With DFT-r2SCAN, we obtain for the (100) surface of AgCu5 in Cmmm (10.9 Å film) a surface energy γ of 1.5 J m⁻². With DFT-r2SCAN, we obtain for Al at the Ga position (Al_Ga) in MnRh2Ga in P4/mmm (site fraction 1/8) a N(E) within ~0.4 eV of E_F of 0.472 states/eV per atom, a spin polarization near the Fermi level of 44.20 %, a M_tot per cell of 35.6 μ_B and a largest local magnetic moment (spin contribution) of 3.931 μ_B.